First-principles data

bare Au(111), ordered monolayer of the alkyne C8H6 (R-C≡CH → RCC* + ½ H2, R = phenyl), 3.92 molecules per nm², 2 per cell by optB88-vdW on rev-vdW-DF2 geometries (remark: not checked against measurements; without the herringbone reconstruction) => reaction energy per molecule (from the uncoated surface and the gas, negative if favourable) -0.24 eV
wurtzite ZnO(10$\bar{1}$0) fluorinated to 11.9 F/nm², surface F atom (bonded to Si of the adsorbate; 0.1 Å above the adsorbate-free surface's top heavy atom) beside reacted SiH2I2 (split into FH2ISi (with F from the slab, with no bond to the surface) and I (on Zn)), coverage 0.75 per nm² by r²SCAN+rVV10 (remark: the surface is metastable, as it has a lower form; other products may be lower) => bond length F-Si (to the adsorbate) 1.63 Å
dissociation of H from adsorbed BHOC(CH$_3$)(CHC(CH$_3$)(O)), leaving BOC(CH$_3$)(CHC(CH$_3$)(O))* with H* also adsorbed, at Ir(100) by rev-vdW-DF2 (remark: this method missed its lab check; the saddle is mainly another motion than the bond's breaking) => activation barrier from the adsorbed reactant 0.10 eV
AlN(0001) with 0.75 F per top-layer Al atom, Cl atom (bonded to Ti, and to Al of the surface; one of 2 alike) of intact adsorbed TiCl4, coverage 1.00 per nm² by HSE06 ΔSCF on r²SCAN+rVV10 geometries (remark: its lab check passed, but had no case like this; the slab has an unscreened polarization field; the slab's own field lowers the top's lines by roughly 0.55 eV against the substrate's; a bond of the surface opens) => core-level Cl 2p3/2 binding energy (from the vacuum level of the adsorbate-free surface, calibrated to one measured line) 205.57 eV
the reaction Rh(hfac)(CO)2* → Rh(CO)2* + hfac* on Rh(211) precovered with 4.5 Si per nm², 1.78 nm² cell, hfac: hexafluoroacetylacetonate by optB88-vdW//rev-vdW-DF2 (remark: the same calculation in rev-vdW-DF2 missed its lab check on clean surfaces' barriers; DFT didn't follow the whole path) => activation barrier from the adsorbed reactant 0.46 eV, energy of the transition state relative to the gas-phase reactant -2.87 eV
bond scission in SiH$_3$CH$_3$* yielding SiH$_2$CH$_3$* + H* on Si-terminated Mo$_3$Si(110) after adsorption of an additional 17.7 Si atoms nm⁻², 1.35 nm² cell by optB88-vdW//rev-vdW-DF2 (remark: not checked against measurements; the surface itself rearranges; the layer rearranges into a lower form than its reference; the search may have missed a lower arrangement of the layer) => reaction energy (each species adsorbed separately) -0.52 eV
distorted cubic TaN(100) without adsorbates, C atom (bonded to 3 H and Pt; C-Pt 2.03 Å) of intact adsorbed Pt(MeCp)Me3, coverage 0.65 per nm² by r²SCAN ΔSCF on r²SCAN+rVV10 geometries (remark: its lab check passed, but had no case like this; the thin slab distorts; the surface is metastable, as it has a lower form; partly dissociated, with a bond stretched by over 18%; the slab is probably too thin, so it may be 0.4 eV off) => core-level C 1s binding energy (from the Fermi level, calibrated to one measured line) 284.63 eV
transition state for hydrolysis of the Al-P bond of the Al(OH)$_2$(H$_2$O)-PH$_2$ cluster model of AlP in water, 3 further explicit waters, in pure water, hydrolysis; at this point: Al-P breaks and H transfer by B3LYP-D4/C-PCM => Al-P distance (bond to the leaving group) 3.227 Å, magnitude of the imaginary frequency 144 cm-1
cubic Ni (space group Fm$\bar{3}$m, #225), free-standing (100) slab, 0.52 nm thick,, 3 atomic layers, 300 K, current along [011] by PBEsol (remark: not checked against measurements) => ballistic conductance per width 12.1 G₀/nm, ballistic conductance per cross-sectional area 1.80 ×10¹⁵ S/m², ratio to the bulk's ballistic conductance per area 0.946, ratio to the bulk's conductivity (at the same constant relaxation time) 0.964, share of the ballistic conductance in the majority spin channel 32 %
a 4-layer stack of GaSe in AbbA BccB CaaC AccA stacking, sites lettered from the bottom, anions in capitals by HSE06 on r²SCAN+rVV10 geometries (remark: not checked against measurements) => valence band maximum relative to the vacuum above (at 0.08 of the way from Γ to M) -5.741 eV, share of the valence band maximum on layer 1 from the bottom 13 %, share of the valence band maximum on layer 2 from the bottom 36 %, share of the valence band maximum on layer 3 from the bottom 37 %, share of the valence band maximum on layer 4 from the bottom 14 %, conduction band minimum relative to the vacuum above (at Γ) -3.615 eV
Al(CH$_3$)I$_2$ + HI → AlI$_3$ + CH$_4$ (gas-phase protonolysis) by ωB97X-D3(BJ) => Al-C distance (reacting bond in the first reactant) 1.93 Å, Al-C Mayer bond order (reacting bond in the first reactant) 1.14, Hirshfeld charge on the Al in the first reactant 0.44 e, H-I distance (reacting bond in the second reactant) 1.61 Å, H-I Mayer bond order (reacting bond in the second reactant) 0.99
α-cristobalite SiO2(101) with 4.9 single silanols per nm², reaction OH* + phenol → OPh* + H2O (surface group's replacement), 1.63 nm² cell by transition-state theory on HSE06-D3(BJ)//r²SCAN+rVV10 (remark: not checked against measurements) => log10 of the rate of crossing the barrier in s⁻¹ (from the gas at 1 Torr, per free site, 200 °C) -6.2, log10 of the rate of crossing the barrier in s⁻¹ (from the gas at 1 Torr, per free site, 300 °C) -5.1, log10 of the rate of crossing the barrier in s⁻¹ (from the gas at 1 Torr, per free site, 400 °C) -4.3, log10 of the rate constant of crossing the barrier in s⁻¹ (from the adsorbed state, 100 °C) -8.2, log10 of the rate constant of crossing the barrier in s⁻¹ (from the adsorbed state, 200 °C) -3.9, log10 of the rate constant of crossing the barrier in s⁻¹ (from the adsorbed state, 300 °C) -1.1